Computed values

CuK2RbCsAs2 in No. 160
functional: BLYP
density of states within about 0.2 eV of the Fermi energy: 0.677 states/eV per atom
spin polarization ratio near the Fermi energy: -34.30 %
largest local spin magnetic moment μ_spin: 0.168 μB

Zn2AgMo in No. 123
functional: mBEEF
density of states within about 0.2 eV of the Fermi energy: 0.317 states/eV per atom
mean carrier speed at the Fermi energy: 7.437 10⁵ m/s

InCuAg2 in No. 44
functional: PBEsol
density of states within about 0.2 eV of the Fermi energy: 0.295 states/eV per atom
mean carrier speed at the Fermi energy: 11.80 10⁵ m/s
G_H: 23.45 GPa
Young's modulus (Voigt–Reuss–Hill average): 65.76 GPa
Drude plasma energy ħω_p averaged over directions: 8.636 eV
ρ × λ (directional average): 8.420 10⁻¹⁶ Ω m²

GaCu2Sr in No. 166
functional: r2SCAN
density of states within about 0.2 eV of the Fermi energy: 0.443 states/eV per atom
mean carrier speed at the Fermi energy: 6.656 10⁵ m/s
Drude plasma energy ħω_p averaged over directions: 5.794 eV
basal-plane Drude plasma energy ħω_p: 6.903 eV
Drude ħω_p (c-axis component): 2.329 eV
ρ × λ (directional average): 12.68 10⁻¹⁶ Ω m²

ZnMnV in No. 107
functional: LDA
density of states within about 0.2 eV of the Fermi energy: 0.619 states/eV per atom
mean carrier speed at the Fermi energy: 1.429 10⁵ m/s

GaCuNiLa in No. 160, uniaxially strained by +3% along [1-100]
functional: HSE03
density of states within about 0.2 eV of the Fermi energy: 0.636 states/eV per atom
mean carrier speed at the Fermi energy: 4.303 10⁵ m/s
E(ε) − E(0): 4.281 meV atom⁻¹
uniaxial normal stress (compression negative): 2.508 GPa

Cu3AuY2 in No. 99
functional: HSE03+SOC
density of states within about 0.2 eV of the Fermi energy: 0.284 states/eV per atom

Heusler InNi2Ti
functional: AM05
density of states within about 0.2 eV of the Fermi energy: 0.865 states/eV per atom
mean carrier speed at the Fermi energy: 2.881 10⁵ m/s

InCuAg in No. 107
functional: r2SCAN
density of states within about 0.2 eV of the Fermi energy: 0.234 states/eV per atom
mean carrier speed at the Fermi energy: 12.64 10⁵ m/s

AlB4Sb5 in No. 160
functional: r2SCAN
density of states within about 0.2 eV of the Fermi energy: 0.093 states/eV per atom

BaRuAs in P4/nmm, +1% biaxial strain in the (001) plane
functional: OFR2
density of states within about 0.2 eV of the Fermi energy: 0.664 states/eV per atom
E(ε) − E(0): 2.165 meV atom⁻¹
average in-plane stress (tensile positive): 1.179 GPa

MoNiAl in P-6m2
functional: LDA
density of states within about 0.2 eV of the Fermi energy: 1.384 states/eV per atom
mean carrier speed at the Fermi energy: 2.306 10⁵ m/s
largest local spin magnetic moment μ_spin: 0.000 μB

Ta3Nb4 in I4/mmm, +0.75% biaxial strain in the (110) plane
functional: PBEsol
density of states within about 0.2 eV of the Fermi energy: 1.477 states/eV per atom
E(ε) − E(0): 0.842 meV atom⁻¹
average in-plane stress (tensile positive): 1.143 GPa

SnPd2Cu in No. 225, using the HfPd2Sn cell parameters
functional: PBEsol+D3(BJ)-ATM
density of states within about 0.2 eV of the Fermi energy: 0.437 states/eV per atom
mean carrier speed at the Fermi energy: 8.238 10⁵ m/s

MoNbAs2 in No. 44
functional: r2SCAN+SOC
density of states within about 0.2 eV of the Fermi energy: 0.386 states/eV per atom
mean carrier speed at the Fermi energy: 4.548 10⁵ m/s

anti-CdI2-type tantalum hemicarbide, +2.4% [11-20]/[1-100] shear strain
functional: WC
density of states within about 0.2 eV of the Fermi energy: 0.246 states/eV per atom

CuCo2W in No. 139, using the WRh2Cu cell parameters
functional: PBEsol
density of states within about 0.2 eV of the Fermi energy: 0.712 states/eV per atom
mean carrier speed at the Fermi energy: 3.214 10⁵ m/s
largest local spin magnetic moment μ_spin: 0.000 μB

TiNb2C2 in Immm
functional: PBEsol
density of states within about 0.2 eV of the Fermi energy: 0.476 states/eV per atom
G_H: 122.1 GPa
Young's modulus (Voigt–Reuss–Hill average): 308.3 GPa
Drude plasma energy ħω_p averaged over directions: 4.304 eV
ρ × λ (directional average): 12.47 10⁻¹⁶ Ω m²
isotropic Poisson ratio (VRH): 0.262

Si4Ge3Sn in No. 156
functional: PBEsol
density of states within about 0.2 eV of the Fermi energy: 0.095 states/eV per atom

hcp cadmium metal in No. 194, uniaxially strained by -2.25% along [11-20]
functional: HSE06
density of states within about 0.2 eV of the Fermi energy: 0.274 states/eV per atom

B2 RuV, under biaxial strain of -1.5% in the (110) plane
functional: HSE06
density of states within about 0.2 eV of the Fermi energy: 1.135 states/eV per atom
mean carrier speed at the Fermi energy: 3.998 10⁵ m/s
E(ε) − E(0): 4.916 meV atom⁻¹
average in-plane stress (tensile positive): -3.807 GPa

InCrHf2 in No. 123, uniaxially strained by +1.6% along [100]
functional: r2SCAN+rVV10
density of states within about 0.2 eV of the Fermi energy: 0.599 states/eV per atom
mean carrier speed at the Fermi energy: 3.419 10⁵ m/s
E(ε) − E(0): 2.236 meV atom⁻¹
uniaxial normal stress (compression negative): 2.272 GPa

TaZrTiSe6 in No. 156
functional: r2SCAN+rVV10
density of states within about 0.2 eV of the Fermi energy: 0.364 states/eV per atom

β-LiAl in Fd-3m, +0.75% biaxial strain in the (110) plane
functional: LDA
density of states within about 0.2 eV of the Fermi energy: 0.200 states/eV per atom
mean carrier speed at the Fermi energy: 5.395 10⁵ m/s

β1-AlCu3, +2% strain along the [001] axis, no transverse cell relaxation
functional: HSE06
density of states within about 0.2 eV of the Fermi energy: 0.224 states/eV per atom
mean carrier speed at the Fermi energy: 14.32 10⁵ m/s
E(ε) − E(0): 1.791 meV atom⁻¹
uniaxial normal stress (compression negative): 2.628 GPa

RuB in P-6m2
functional: r2SCAN+rVV10
density of states within about 0.2 eV of the Fermi energy: 0.260 states/eV per atom
mean carrier speed at the Fermi energy: 7.009 10⁵ m/s

MnFe2Co3 in P4/mmm, +1.2% biaxial strain in the (110) plane
functional: r2SCAN+rVV10
density of states within about 0.2 eV of the Fermi energy: 0.199 states/eV per atom
spin polarization ratio near the Fermi energy: 46.58 %
largest local spin magnetic moment μ_spin: 3.394 μB
E(ε) − E(0): 4.441 meV atom⁻¹
average in-plane stress (tensile positive): 5.069 GPa

Cu3BaB2 in No. 191
functional: LDA
density of states within about 0.2 eV of the Fermi energy: 0.389 states/eV per atom

Mo3TaTi2 in No. 35
functional: r2SCAN+SOC
density of states within about 0.2 eV of the Fermi energy: 1.152 states/eV per atom

GaAlNSb in P-4m2
functional: HSE06
density of states within about 0.2 eV of the Fermi energy: 0.259 states/eV per atom

GaIrCaSi in No. 160, using the CaIrGaAl cell parameters
functional: PBEsol
density of states within about 0.2 eV of the Fermi energy: 0.453 states/eV per atom
mean carrier speed at the Fermi energy: 6.217 10⁵ m/s
Drude plasma energy ħω_p averaged over directions: 4.986 eV
basal-plane Drude plasma energy ħω_p: 5.416 eV
Drude ħω_p (c-axis component): 3.991 eV
ρ × λ (directional average): 13.46 10⁻¹⁶ Ω m²

PtLaGe3 in No. 107
functional: MS2
density of states within about 0.2 eV of the Fermi energy: 0.261 states/eV per atom